LDA run on ReS₂Se₂Ti (P3m1, #156) finished: net magnetic moment μ = 0.0 Bohr magnetons per atom
PBE run on NbO₈Sc₂Ta (Pmmm, #47), superlattice with 1/1 periodicity finished: mean Nb–neighbor distance (6 nearest neighbors) = 2.009 angstrom
HSE06@PBE run on CdMgP₄Si₂ (I4̄, #82) finished: computed energy band gap = 2.1 eV
optB86b-vdW run on SnSTe, sheet, two layers, turned 180°, Te over S (remark: doubtful) finished: WF = 5.6 eV
PBE run on Co₂Rh₂Ru₂TaTi (Pmmm, #47), superlattice with 1/1 periodicity finished: density of states within about 0.4 eV of the Fermi energy = 1.034 states/eV per atom
PET-OMAD-S (machine-learned potential) run on Sc2AlBP4 (Pm) finished: frequency of the highest optical mode at Γ in the computed cell = 637.7 1/cm
PBE+D3(BJ) run on GeS₂Se₂Sn (P3m1, #156), superlattice with 1/1 periodicity finished: C44 = 10.65 GPa, Voigt-Reuss-Hill Poisson ratio ν_VRH = 0.266
WC run on PtTe, sheet, bilayer, parallel stacking, Te over Pt finished: density of states within about 0.2 eV of the Fermi energy = 0.556 states/eV per atom